Compound, Case, Method, "Closest silver–germanium distance, charge state -1 [Å]"
α-germanium telluride, Ag at an interstitial site, r2SCAN+rVV10, 2.49